Calculated properties

wurtzite AlN, germanium replacing aluminum neighboring silicon replacing aluminum (GeAl–SiAl), charge -1, spin 1/2, about Cs symmetry, nucleus: N with 3 Al at 1.83 to 1.87 Å and 1 Ge at 2.03 Å, 2.03 Å from the atom with the most spin, mean of 2 alike by DD-PBE0 on HSE06 geometries (remark: this charge is never the stable one) → ¹⁴N isotropic hyperfine coupling constant 5.60 MHz, dipolar hyperfine coupling T of ¹⁴N (A∥ = A_iso + 2T) 2.07 MHz, ¹⁴N quadrupole coupling constant e²qQ/h 0.96 MHz, local spin population from Voronoi analysis 0.043 electrons